{"compound": "bare W(110)", "system": "surface W atom (bonded to 10 W, and to C and O of the adsorbate; 0.1 Å above the adsorbate-free surface's top heavy atom; one of 2 alike) beside the adsorbed product of the step CoCp(CO)2 → Co(C5H5)(CO)* + CO*, coverage 0.88 per nm²", "method": "r²SCAN on r²SCAN+rVV10 geometries", "remark": "the product may have lower forms", "atoms-in-molecules (AIM) charge on W in the ground state [e]": 0.37, "q_Bader(W) with the core hole (hole charge included) [e]": -0.18, "max–min spread in initial-state W 4f7/2 chemical shifts among like atoms [eV]": 0.24}
{"compound": "W interstitial in a-Ti47N33O20", "system": "geometry-optimized from the largest cavities, site average", "method": "DFT (r2SCAN)", "remark": "a learned potential made the glass", "net Bader charge on W at the saddle point of the lowest-barrier jump [e]": 0.92, "volume of the Bader basin of W at the easiest hop's saddle [Å^3]": 16.7, "W magmom at the transition state of the easiest hop [μ_B]": 0.0, "first-neighbor distance of W at the saddle of the hop with the lowest activation energy [Å]": 1.98}
{"compound": "an extra W atom in amorphous Ni50Ta50", "system": "relaxed from the largest voids, mean over sites", "method": "DFT (r2SCAN)", "remark": "a learned potential made the glass", "net atomic charge of W at its resting site from Bader analysis [e]": -0.34, "Bader volume of W at its equilibrium site [Å^3]": 18.0, "magnetic moment on W at its relaxed site [μ_B]": 0.0, "shortest W–X distance (X = any atom), relaxed geometry [Å]": 2.49}
{"compound": "one tungsten atom on an unsupported 1T-HfSe2 monolayer with two selenium vacancies, one on each side, at the closest possible distance", "system": "at its adsorption site", "method": "r²SCAN+rVV10", "electrons lost by W according to Bader charge analysis [e]": -0.24, "Hirshfeld atomic spin moment, W [μ_B]": 0.00, "total magnetic moment [μ_B]": 0, "shortest W-Hf distance [Å]": 2.58, "shortest W-Se distance [Å]": 2.63}
{"compound": "pristine monoclinic WO3(001)", "system": "surface W atom (bonded to 5 O; 2.4 Å below the surface's top heavy atom; one of 4 alike)", "method": "r²SCAN on r²SCAN+rVV10 geometries", "atoms-in-molecules (AIM) charge on W in the ground state [e]": 3.06, "q_Bader(W) with the core hole (hole charge included) [e]": 2.89}
{"compound": "monoclinic HfO2", "space_group": "P21/c", "system": "W on Hf's site next to interstitial O, charge 0, atom: W with 8 O at 1.88 to 2.47 Å, part of the defect", "method": "DFT (r2SCAN)", "QTAIM atomic charge of W in the ground state [e]": 2.99}
{"compound": "Mo", "space_group": "Im-3m", "system": "W on Mo's site at the top of the slip by 1/2[1-11] on (110)", "method": "DFT (r2SCAN)", "Bader charge on W at the site closest to the fault plane [e]": -0.16, "shortest interatomic distance from W at the site adjacent to the fault plane (closest site) [Å]": 2.728, "Bader charge on W in the bulk-like region far from the fault [e]": -0.18, "shortest interatomic distance to W at a site far from the fault [Å]": 2.731, "relaxation volume far from the fault [Å^3]": 0.3}
{"compound": "NiAl", "space_group": "Pm-3m", "system": "W on Ni's site", "method": "DFT (r2SCAN)", "QTAIM atomic charge q(W) [e]": -3.39, "atomic magnetic moment of tungsten [μ_B]": 0.0, "relaxation volume [Å^3]": 8.9, "minimum W-Al distance [Å]": 2.55, "minimum W-Ni distance [Å]": 2.89}
{"compound": "W(110)/m-HfO2(010)/W(110) MIM structure with 5.6 added oxygen atoms per nm²", "system": "W atom (bonded to 1 O at 2.17 Å and 10 W at 2.68 to 3.21 Å; bonded to the added O; 4.4 Å into the electrode from the electrode's outer plane) at interstitial O (3.5 Å into the electrode from the electrode's outer plane) in a stack", "method": "DFT (r2SCAN)", "remark": "one small model of the interface", "tungsten net charge from Bader partitioning of the ground-state density [e]": 0.19}
{"compound": "Cu", "space_group": "No. 225", "system": "W_Cu center, 108-atom host supercell", "method": "DFT (r2SCAN)", "remark": "the lone B has another site of nearly the same energy", "QTAIM atomic charge q(W) [e]": 0.55, "minimum W-Cu distance [Å]": 2.57, "offset Δr(W) from the lattice site [Å]": 0.00, "number of atoms in the first coordination shell around W": 12, "relaxation volume [Å^3]": 5.9, "isotropic elastic dipole P_iso [eV]": 6.0}
{"compound": "tungstenite (WS2)", "space_group": "No. 194", "system": "(C_S + Va_S) complex, 2H, expt. lattice, 0 charge state", "method": "DFT (r2SCAN)", "average Bader charge of 3 W atoms 1.9 Å from the defect center [e]": 1.41, "average Bader charge of 6 S atoms 3.3 Å from the defect center [e]": -0.71, "average Bader charge of 6 S atoms 3.7 Å from the defect center [e]": -0.68}
{"compound": "W interstitial in a-Ta75Si25", "system": "geometry-optimized from the largest cavities, site average", "method": "DFT (r2SCAN)", "remark": "a learned potential made the glass", "net Bader charge on W at the saddle point of the lowest-barrier jump [e]": -0.57, "volume of the Bader basin of W at the easiest hop's saddle [Å^3]": 18.9, "W magmom at the transition state of the easiest hop [μ_B]": 0.0, "first-neighbor distance of W at the saddle of the hop with the lowest activation energy [Å]": 2.48}
{"compound": "Nb4N3", "space_group": "No. 139", "system": "W_i center", "method": "DFT (r2SCAN)", "QTAIM atomic charge q(W) [e]": -0.02, "atomic magnetic moment of tungsten [μ_B]": 0.0, "relaxation volume [Å^3]": 19.5, "minimum W-N distance [Å]": 2.25, "minimum W-Nb distance [Å]": 2.37}
{"compound": "RuTi", "space_group": "Pm-3m", "system": "W migration by the vacancy mechanism, on Ti's site, paired with a vacancy of Ti", "method": "DFT (r2SCAN)", "Bader charge of W in the lowest-energy configuration [e]": 0.62, "local magnetic moment on W in the most stable configuration [μ_B]": 0.0, "defect-induced volume change upon relaxation, lowest-energy state [Å^3]": -5.6, "nearest tungsten-ruthenium separation in the lowest-energy state [Å]": 2.59, "nearest tungsten-titanium separation in the lowest-energy state [Å]": 3.07}
{"compound": "pristine surface of amorphous InGaZnO4", "system": "W atom (bonded to 6 F, and to O of the surface) of intact adsorbed WF6, at a coverage of 0.86/nm²", "method": "r²SCAN on r²SCAN+rVV10 geometries", "remark": "one small patch, and a learned potential made the glass; partly dissociated, with a bond stretched by over 18%; a bond of the surface opens; less sure, as electrons probably drifted into a level that the hole pulls down", "q_Bader(W) with the core hole (hole charge included) [e]": 3.15, "adsorbate Bader electron gain in the core-hole state (overstates charge transfer)": 0.50}
{"compound": "one W atom on suspended single-layer 1H-MoTe2 with two vertically aligned Te vacancies, one per face", "system": "at its adsorption site", "method": "r²SCAN+rVV10", "electrons lost by W according to Bader charge analysis [e]": 0.12, "Hirshfeld atomic spin moment, W [μ_B]": 0.03, "total magnetic moment [μ_B]": 0, "shortest W-Mo distance [Å]": 2.39, "shortest W-Te distance [Å]": 3.10}
{"compound": "bare Ru(0001)", "system": "W atom (bonded to 6 F, and to Ru of the surface) of intact adsorbed WF6, coverage 0.99 per nm²", "method": "r²SCAN on r²SCAN+rVV10 geometries", "atoms-in-molecules (AIM) charge on W in the ground state [e]": 2.71, "q_Bader(W) with the core hole (hole charge included) [e]": 2.33, "adsorbate Bader electron gain in the core-hole state (overstates charge transfer)": 1.16}
{"compound": "W adatom on free-standing 1L 1H-MoS2 with a MoS6 nanopore (one Mo and all six S bonded to it absent)", "system": "at its adsorption site", "method": "r²SCAN+rVV10", "electrons lost by W according to Bader charge analysis [e]": 0.41, "Hirshfeld atomic spin moment, W [μ_B]": 0.40, "total magnetic moment [μ_B]": 2, "shortest W-S distance [Å]": 2.27, "shortest W-Mo distance [Å]": 2.67}
{"compound": "W single atom + V_Se(top) in free-standing 1H-WSe2 monolayer", "system": "adsorption minimum, atom coming from beneath the sheet", "method": "r²SCAN+rVV10", "electrons lost by W according to Bader charge analysis [e]": 0.45, "Hirshfeld atomic spin moment, W [μ_B]": 4.24, "total magnetic moment [μ_B]": 6, "shortest W-Se distance [Å]": 2.57, "nearest-neighbour W-W distance [Å]": 3.25}
{"compound": "CoSi2", "space_group": "No. 225", "system": "W_i center", "method": "DFT (r2SCAN)", "QTAIM atomic charge q(W) [e]": 0.33, "atomic magnetic moment of tungsten [μ_B]": 0.0, "relaxation volume [Å^3]": 14.1, "minimum W-Si distance [Å]": 2.48, "minimum W-Co distance [Å]": 2.64}
{"compound": "TaSi2", "space_group": "No. 180", "system": "W replacing Ta at a stacking fault with (0001) fault plane, rigid-body shift (1/6)[2-1-10]", "method": "DFT (r2SCAN)", "Bader charge on W at the site closest to the fault plane [e]": 0.19, "shortest interatomic distance from W at the site adjacent to the fault plane (closest site) [Å]": 2.617, "Bader charge on W in the bulk-like region far from the fault [e]": 0.20, "shortest interatomic distance to W at a site far from the fault [Å]": 2.583, "relaxation volume far from the fault [Å^3]": -3.2}
{"compound": "Mo2N", "space_group": "I41/amd", "system": "W migration by the vacancy mechanism, on Mo's site, paired with a vacancy of Mo", "method": "DFT (r2SCAN)", "Bader charge of W in the lowest-energy configuration [e]": 0.90, "local magnetic moment on W in the most stable configuration [μ_B]": 0.0, "defect-induced volume change upon relaxation, lowest-energy state [Å^3]": -1.6, "nearest tungsten-nitrogen separation in the lowest-energy state [Å]": 2.05}
{"compound": "IrAl", "space_group": "No. 221", "system": "tungsten on an iridium site at an antiphase domain boundary lying on (110), 1/2[1-11] translation, with the structure then moved off ideal parallel to the fault plane", "method": "DFT (r2SCAN)", "remark": "this method probably overstates the magnetism", "Bader charge on W at the site closest to the fault plane [e]": -0.83, "shortest interatomic distance from W at the site adjacent to the fault plane (closest site) [Å]": 2.61, "Bader charge on W in the bulk-like region far from the fault [e]": -2.15, "shortest interatomic distance to W at a site far from the fault [Å]": 2.573, "relaxation volume far from the fault [Å^3]": 2.3}
{"compound": "bare TiN(100)", "system": "W atom (bonded to 6 C) of intact adsorbed W(CO)6, coverage 0.86 per nm²", "method": "r²SCAN on r²SCAN+rVV10 geometries", "atoms-in-molecules (AIM) charge on W in the ground state [e]": 1.56, "q_Bader(W) with the core hole (hole charge included) [e]": 1.26, "adsorbate Bader electron gain in the core-hole state (overstates charge transfer)": 0.82}